DFT results

## ClSbSn2 (P-6m2, hexagonal)
LDA results
bulk modulus K: 45 GPa